Computed values

We ran PBEsol on Pb₂GeSn (Pmm2, #25) (under 4.5 GPa pressure) and found that its mean atomic volume is 31.6 Å³ per atom.

We ran MACE-MPA-0 (machine-learned potential) on CoNi4 (Immm) and found that its lowest optical-branch frequency at the BZ center (negative for an imaginary mode) is 124.9 cm⁻¹.

When Mn₆AlGaN₂ (manganese aluminum gallium nitride) (Fm-3m, #225) is calculated with HSE06, the density of states within about 0.2 eV of the Fermi energy is 0.381 states/eV per atom, the near-E_F spin polarization is -21.65 % and the largest on-site spin moment is 3.843 μ_B.

We ran r2SCAN+D3(BJ) on C₂FNO (P-1, #2) and found that its E_f is -0.49 eV/atom.